First-principles data

According to r²SCAN, amorphous Si85La15 oxide (remark: a learned potential made the glass) has a formation energy of -3.034 eV/atom.

At the r²SCAN+D3 level, glassy Ge13As33Te54 (at.%) (remark: a learned potential made the glass) shows a formation energy of 0.089 eV/atom.

At the r²SCAN+D3 level, glassy Ga10Ge16Te74 (at.%) (remark: a learned potential made the glass) shows a formation energy of -0.015 eV/atom.

At the r²SCAN+D3 level, glassy As21Se79 (at.%) (remark: a learned potential made the glass) shows a formation energy of 0.031 eV/atom.

According to r²SCAN, glassy SrO–SiO2–Ta2O5 (51.1 mol% SrO, 40.2 mol% SiO2, 8.7 mol% Ta2O5) (remark: a learned potential made the glass) has a formation energy of -3.145 eV/atom.

At the r²SCAN level, glassy La0.52Si0.48O1.02N0.48 (remark: a learned potential made the glass) shows a formation energy of -2.717 eV/atom.

According to r²SCAN, glassy Si0.58Al0.42O1.03N0.51 (remark: a learned potential made the glass) has a formation energy of -2.300 eV/atom.

According to r²SCAN+D3, glassy Ge36Sb12Te25Se27 (at.%) (remark: a learned potential made the glass) has a formation energy of -0.047 eV/atom.